DFT results

According to r2SCAN, As2Sc3Se (#164) (under uniaxial strain of +1.5% in the [11-20] direction) has a strain averaged over the two transverse directions of -0.359 %.
According to LDA, Pt3ReSi4Y2 (#115) has a near-Fermi-level density of states (DOS, window half-width ≈ 0.2 eV) of 0.368 states/eV per atom.
At the r2SCAN level, SRO (#186) (pressure: 15 GPa) shows a near-Fermi-level density of states (DOS, window half-width ≈ 0.2 eV) of 0.668 states/eV per atom.
At the PET-MAD-S 1.6 (machine-learned potential) level, SrAg2GeS3Se (P21) shows a compression modulus of 41 GPa.